HSE06+D3 gives triclinic KC4H4O5N2SF·H2O (P-1, #2) a total magnetic moment per atom of 0.0 Bohr magnetons per atom. r2SCANh gives orthorhombic KGe3As3 (Pnma, #62) a total magnetic moment per atom of 0.0 Bohr magnetons per atom. r²SCAN predicts that orthorhombic BaGe6N8 (Imm2, #44) has a total magnetic moment per atom of 0.0 Bohr magnetons per atom. r²SCAN predicts that hexagonal Hf4C3Sb (P6_3/mmc, #194) has a total magnetic moment per atom of 0.0 Bohr magnetons per atom. r²SCAN gives FeTi3S6 (P-31c) a total magnetic moment per atom of 0.0 Bohr magnetons per atom. As measured, FeTi3S6 (phase not stated) has a saturation moment per atom of 0.21 μB (saturation moment, per intercalated metal atom). r²SCAN predicts that Li2SrCl4 (I-4) has a total magnetic moment per atom of 0.0 Bohr magnetons per atom. r²SCAN predicts that cubic Ni3Cu (Pm-3m, #221) has a total magnetic moment per atom of 0.4 Bohr magnetons per atom. r²SCAN gives tetragonal V4AlSn (P4/mmm, #123) a total magnetic moment per atom of 0.0 Bohr magnetons per atom. r²SCAN predicts that ZrTi2H4 (Fd-3m) has a total magnetic moment per atom of 0.0 Bohr magnetons per atom. HSE06+D3 gives Ho2S3 (Pnma) (remark: 4f moments left out) a total magnetic moment per atom of 0.0 Bohr magnetons per atom. HSE06 gives orthorhombic La2Te2S (Pnma, #62) a total magnetic moment per atom of 0.0 Bohr magnetons per atom. r2SCAN+rVV10 predicts that monoclinic ZnSO4·H2O (C2/c, #15) has a total magnetic moment per atom of 0.0 Bohr magnetons per atom. r²SCAN predicts that tetragonal SrN2 (I4/mmm, #139) has a total magnetic moment per atom of 0.0 Bohr magnetons per atom. r²SCAN predicts that chalcopyrite ZnGeP2 has a total magnetic moment per atom of 0.0 Bohr magnetons per atom. r²SCAN gives hexagonal KGeP (P6_3mc, #186) a total magnetic moment per atom of 0.0 Bohr magnetons per atom. r2SCAN+U predicts that post-perovskite Fe2O3 has a total magnetic moment per atom of 0.0 Bohr magnetons per atom. In the lab, Fe2O3 (γ) shows a saturation moment per atom of 0.46 μB.